First-principles data

| crystal | case | functional | remark | solution energy (from the free gas, negative if bound) [eV] | zero-point correction to the solution energy [eV] |
|---|---|---|---|---|---|
| low-density amorphous SiO2 | one Ar atom, most stable location in one simulation box, center-to-nearest-atom distance in undisturbed glass: 3.52 Å, shortest contact: Ar···O 3.52 Å | r2SCAN+rVV10 | not checked against measurements; the glass is a bond-switching model | -0.23 | 0.01 |